DFT results

According to r²SCAN, Ta (bcc) sigma-5 (310)[001] symmetric tilt boundary containing Cu (most stable site, solute coverage of 1 atom per 1.04 nm²) has a smallest Cu-Ta spacing around the Cu solute of 2.59 angstrom, a Bader charge of the Cu solute of -0.93 e and a site volume of the Cu solute from Voronoi tessellation of 16.7 Å³.